Calculations on an O atom (bonded to 2 In and 2 Zn at 1.98 to 2.25 Å) in InGaZnO<sub>4</sub> (amorphous, quench rate = 270 K/ps) (defect-free, melt-quenched sample 6) with HSE06 on r2SCAN geometries (remark: such values missed their lab check; a learned potential made the glass) yield a ¹⁷O quadrupolar coupling constant C_Q of -2.53 MHz.